Simulation summary

| compound | symmetry | system | experiment | method | remark | formation energy [eV per atom] |
|---|---|---|---|---|---|---|
| V4Ga2PN | P-6m2 | 2 + 2 superlattice | - | DFT-PBE | - | -0.53 |
| AlInB$_{2}$Sb$_{4}$ | P-4m2 | 2 + 2 superlattice | - | MACE-MPA-0 (machine-learned potential) | doubtful: it relaxed to a cell whose proportions differ from the given one's by over 8% | 0.26 |
| tungsten mononitride | P6$_{3}$/mmc | - | WN (δ, WC-type, P-6m2): formation enthalpy = -24.5 kJ/mol (298 K) | DFT-PBEsol | - | -0.41 |
| boron nitride | - | freestanding sheet | - | r2SCAN+rVV10 | - | -1.39 |
| NaLiTaNbO6 | R3 | 1 + 1 superlattice | - | DFT-PBEsol | - | -2.68 |
| cadmium germanium nitride | P3m1 | - | - | DFT-PBEsol | - | 0.22 |
| HfZrS2Te2 | Pm | - | - | PBE+D3(BJ) | - | -1.26 |
| Ni$_{2}$MnFe | P-6m2 | 4 + 4 superlattice | - | SevenNet-l3i5 (machine-learned potential) | - | 0.01 |
| Cd$_{2}$TeSe | P3m1 | - | - | MACE-MPA-0 (machine-learned potential) | - | -0.55 |
| TaVNb2As2P2 | Pmm2 | 1 + 1 superlattice | - | DFT-PBEsol | - | -0.83 |
| Na2AuAs | Cmcm | - | - | PET-OMAD-S (machine-learned potential) | - | -0.45 |
| ZrNbCN | R3m | - | - | PET-OMat-S (machine-learned potential) | - | -1.11 |